Calculated properties

the aqueous half-reaction [TiCl(H2O)5]³⁺ + e⁻ ⇌ [TiCl(H2O)5]²⁺ was studied in r2SCAN-D4/SMD//B3LYP-D4 with no outer waters and a literature proton hydration energy (remark: the same calculation in ωB97M-V/SMD missed its lab check; the method's mean absolute error on like measurements is 0.26 V), where its standard reduction potential vs SHE equals 1.41 V.